Computed values

Zn3CdS3Se (space group Amm2, No. 38)
functional: r2SCAN meta-GGA
ΔHf: -0.9 eV atom⁻¹

Mg3Zn3Te2Se4 (space group Cm)
functional: AM05
ΔHf: -0.8 eV atom⁻¹

BiSb3SeTe5 (space group Cm, No. 8), freestanding sheet, layer count 1
functional: DFT-LDA
remark: doubtful: it includes the strain energy of another functional's geometry
ΔHf: -0.1 eV atom⁻¹

MgZnO2 (space group C2/m, No. 12)
functional: DFT (PBE)
remark: doubtful: it includes the strain energy of another functional's geometry
ΔHf: -1.9 eV atom⁻¹

λ-LaBO3
functional: PBE+D3
remark: doubtful: it includes the strain energy of another functional's geometry
ΔHf: -3.2 eV atom⁻¹

Li2TaSbN4 (space group C2/m, No. 12)
functional: PET-OMAD-S (machine-learned potential)
ΔHf: -0.5 eV atom⁻¹

HfZrSSe3 (space group Pm, No. 6), freestanding sheet, layer count 1
functional: PBE+D3(BJ)
ΔHf: -1.3 eV atom⁻¹

Sc4InN5 (space group R-3m)
functional: BLYP
ΔHf: -1.7 eV atom⁻¹